First-principles data

C14 Laves phase TiFe2 (P63/mmc), +1% biaxial strain in the (11-20) plane
functional: EAM (force field)
strain-induced change in total energy: 2.637 meV atom⁻¹
average in-plane stress (σ<sub>xx</sub> + σ<sub>yy</sub>)/2 (tensile > 0): 3.114 GPa

GaAl2Sb3 (P3m1), +2.4% biaxial strain in the (10-10) plane, other dimensions held
functional: PET-OMAD-S+D3(BJ) (machine-learned potential)
strain-induced change in total energy: 12.53 meV atom⁻¹
average in-plane stress (σ<sub>xx</sub> + σ<sub>yy</sub>)/2 (tensile > 0): 2.813 GPa

sphene (CaTiSiO<sub>5</sub>) (C2/c, monoclinic), +4.5% biaxial strain in the (100) plane
functional: SevenNet-0 (machine-learned potential)
strain-induced change in total energy: 40.79 meV atom⁻¹
average in-plane stress (σ<sub>xx</sub> + σ<sub>yy</sub>)/2 (tensile > 0): 11.29 GPa

WMo<sub>2</sub>Si<sub>6</sub> (C222, orthorhombic), -1.6% uniaxial strain along [001]
functional: DFT-PBE
strain-induced change in total energy: 4.026 meV atom⁻¹
axial stress under uniaxial loading (tensile positive): -6.003 GPa

Be4ReGa (F-43m), +2% uniaxial strain along [111]
functional: SevenNet-l3i5 (machine-learned potential)
strain-induced change in total energy: -1.663 meV atom⁻¹
axial stress under uniaxial loading (tensile positive): -0.499 GPa

ordered Al<sub>0.75</sub>Ga<sub>0.25</sub>Bi (P-43m, cubic), +1% biaxial strain in the (001) plane, other dimensions held
functional: DFT-PBE
strain-induced change in total energy: 1.806 meV atom⁻¹
average in-plane stress (σ<sub>xx</sub> + σ<sub>yy</sub>)/2 (tensile > 0): 0.836 GPa

Ta<sub>2</sub>NbWC<sub>4</sub> (P-6m2, hexagonal), -2% biaxial strain in the (0001) plane
functional: MACE-MPA-0 (machine-learned potential)
strain-induced change in total energy: 17.82 meV atom⁻¹
average in-plane stress (σ<sub>xx</sub> + σ<sub>yy</sub>)/2 (tensile > 0): -13.44 GPa

Bi4O4SeTe (C2/m), +3% uniaxial strain along [001]
functional: DFT-PBE
strain-induced change in total energy: 5.196 meV atom⁻¹
axial stress under uniaxial loading (tensile positive): 2.854 GPa

ordered In<sub>0.4</sub>Al<sub>0.6</sub>As (I-4m2, tetragonal), +1.5% shear strain between [100] and [001]
functional: PET-OMat-S+D3(BJ) (machine-learned potential)
strain-induced change in total energy: 0.768 meV atom⁻¹
tangential stress: 0.651 GPa

ordered W<sub>0.75</sub>Mo<sub>0.25</sub>O<sub>3</sub> (I4mm, tetragonal), +1.6% uniaxial strain along [001], other dimensions held
functional: DFT-r2SCAN
strain-induced change in total energy: 1.323 meV atom⁻¹
axial stress under uniaxial loading (tensile positive): 2.200 GPa

TiMo<sub>3</sub>N<sub>4</sub> (P-3m1, trigonal), +2% biaxial strain in the (0001) plane, other dimensions held
functional: SevenNet-l3i5 (machine-learned potential)
strain-induced change in total energy: 15.52 meV atom⁻¹
average in-plane stress (σ<sub>xx</sub> + σ<sub>yy</sub>)/2 (tensile > 0): 12.30 GPa

ZrO2 (P42/nmc), -0.8% biaxial strain in the (001) plane
functional: rigid-ion Morse (force field)
remark: doubtful
strain-induced change in total energy: 3.377 meV atom⁻¹
average in-plane stress (σ<sub>xx</sub> + σ<sub>yy</sub>)/2 (tensile > 0): -6.210 GPa

AgAlTe<sub>2</sub> (I-42d, tetragonal), +3% uniaxial strain along [100]
functional: PET-OMAD-S (machine-learned potential)
strain-induced change in total energy: 2.465 meV atom⁻¹
axial stress under uniaxial loading (tensile positive): 0.892 GPa

4H hexagonal Ag, +4.5% shear strain between [0001] and [11-20]
functional: PET-OMAD-S (machine-learned potential)
strain-induced change in total energy: 3.927 meV atom⁻¹
tangential stress: 1.555 GPa

SiGeC2 (P-6m2), -1.5% biaxial strain in the (10-10) plane
functional: GFN1-xTB (tight binding)
strain-induced change in total energy: 4.132 meV atom⁻¹
average in-plane stress (σ<sub>xx</sub> + σ<sub>yy</sub>)/2 (tensile > 0): -2.453 GPa

Ga4Al4NP7 (Cm), +1.2% shear strain between [001] and [010]
functional: PET-OMAD-S (machine-learned potential)
strain-induced change in total energy: 0.380 meV atom⁻¹
tangential stress: 0.549 GPa

HfZr3O8 (Pmm2), +1% biaxial strain in the (010) plane
functional: DFT-r2SCAN
strain-induced change in total energy: 1.954 meV atom⁻¹
average in-plane stress (σ<sub>xx</sub> + σ<sub>yy</sub>)/2 (tensile > 0): 2.705 GPa

MgCdZnS<sub>3</sub> (P3m1, trigonal), +2.4% biaxial strain in the (0001) plane
functional: PET-OMat-S+D3(BJ) (machine-learned potential)
strain-induced change in total energy: 8.505 meV atom⁻¹
average in-plane stress (σ<sub>xx</sub> + σ<sub>yy</sub>)/2 (tensile > 0): 2.487 GPa

Ta<sub>2</sub>Nb<sub>2</sub>WC<sub>5</sub> (R-3m, rhombohedral), +2% biaxial strain in the (0001) plane, other dimensions held
functional: PET-MAD-S 1.6 (machine-learned potential)
strain-induced change in total energy: 15.16 meV atom⁻¹
average in-plane stress (σ<sub>xx</sub> + σ<sub>yy</sub>)/2 (tensile > 0): 10.79 GPa

ordered Mo<sub>0.5</sub>W<sub>0.5</sub>O<sub>3</sub> (Amm2, orthorhombic), +1.6% biaxial strain in the (001) plane
functional: DFT-r2SCAN
remark: doubtful: it includes the strain energy of another functional's geometry
strain-induced change in total energy: 7.246 meV atom⁻¹

ordered Hf<sub>0.5</sub>Zr<sub>0.5</sub>S<sub>2</sub>, atomically thin sheet, +1.2% uniaxial strain along a shortest lattice vector
functional: CHGNet 0.3.0 (machine-learned potential)
strain-induced change in total energy: 0.647 meV atom⁻¹
2D uniaxial stress σ (positive in tension): 0.425 N/m

NaCrO2 (C2/m), +1.5% uniaxial strain along [001]
functional: MACE-MPA-0 (machine-learned potential)
strain-induced change in total energy: 1.391 meV atom⁻¹
axial stress under uniaxial loading (tensile positive): 2.636 GPa

ordered Mg<sub>0.5</sub>Zn<sub>0.5</sub>O (C2/m, monoclinic), +2% uniaxial strain along [001]
functional: MACE-MPA-0 (machine-learned potential)
strain-induced change in total energy: 2.698 meV atom⁻¹
axial stress under uniaxial loading (tensile positive): 4.293 GPa

In<sub>4</sub>Al<sub>2</sub>N<sub>5</sub>P (Cm, monoclinic), +3.6% biaxial strain in the (001) plane
functional: PET-OMAD-S (machine-learned potential)
strain-induced change in total energy: 27.55 meV atom⁻¹
average in-plane stress (σ<sub>xx</sub> + σ<sub>yy</sub>)/2 (tensile > 0): 7.838 GPa

BiCl<sub>3</sub>, atomically thin sheet, +2.4% biaxial strain in its plane
functional: DFT-PBEsol
strain-induced change in total energy: 2.788 meV atom⁻¹
average in-plane stress (tensile positive): 0.424 N/m

ordered In<sub>0.25</sub>Ga<sub>0.75</sub>N (P-4m2, tetragonal), +2.4% biaxial strain in the (001) plane
functional: DFT-PBEsol
strain-induced change in total energy: 9.083 meV atom⁻¹
average in-plane stress (σ<sub>xx</sub> + σ<sub>yy</sub>)/2 (tensile > 0): 4.864 GPa

Ag<sub>7</sub>In<sub>3</sub> (P3m1, trigonal), +1.6% uniaxial strain along [0001], other dimensions held
functional: PET-MAD-S 1.6 (machine-learned potential)
strain-induced change in total energy: 1.096 meV atom⁻¹
axial stress under uniaxial loading (tensile positive): 1.076 GPa

BiSb3Te6 (R3m), -4.5% biaxial strain in the (0001) plane
functional: PBE+D3(BJ)
strain-induced change in total energy: 30.60 meV atom⁻¹
average in-plane stress (σ<sub>xx</sub> + σ<sub>yy</sub>)/2 (tensile > 0): -3.138 GPa

zinc-blende CdTe (F-43m), +1.2% biaxial strain in the (001) plane
functional: DFT-PBE
strain-induced change in total energy: 1.041 meV atom⁻¹
average in-plane stress (σ<sub>xx</sub> + σ<sub>yy</sub>)/2 (tensile > 0): 0.438 GPa

ordered NiGe<sub>0.5</sub>Si<sub>0.5</sub> (Pmn2<sub>1</sub>, orthorhombic), -1% biaxial strain in the (001) plane
functional: DFT-PBEsol
remark: doubtful
strain-induced change in total energy: 2.107 meV atom⁻¹

In<sub>2</sub>GeSiO<sub>7</sub> (Cm, monoclinic), +1.5% uniaxial strain along [100]
functional: SevenNet-l3i5+D3(BJ) (machine-learned potential)
strain-induced change in total energy: 1.017 meV atom⁻¹
axial stress under uniaxial loading (tensile positive): 1.773 GPa

Ga2AlBAs4 (Pm), -0.75% uniaxial strain along [100]
functional: MACE-MPA-0 (machine-learned potential)
strain-induced change in total energy: 0.262 meV atom⁻¹
axial stress under uniaxial loading (tensile positive): -0.533 GPa